Calculations on orthorhombic Ti2B3 (space group Cmcm) (element: B) with r2SCAN yield an electric field gradient Vzz at the B site of 0.33 10²¹ V/m², a B quadrupolar asymmetry parameter ηQ of 0.06, a CQ(¹¹B) of 0.33 MHz and a ¹¹B nuclear quadrupole resonance (NQR) frequency of 0.16 MHz.